{"formula": "InGaSb₂(001) [zincblende (100)]/FeF₂(001)", "xc": "r2SCAN+rVV10 with HSE06 band edges", "VBO (InGaSb₂ − FeF₂) [eV]": 1.50, "CBO (InGaSb₂ − FeF₂) [eV]": -2.10}
{"formula": "CdI2 on GeSe", "xc": "HSE06 with r2SCAN's spin-orbit shift", "computed band gap Eg of GeSe [eV]": 1.82, "computed band gap Eg of CdI₂ [eV]": 3.12}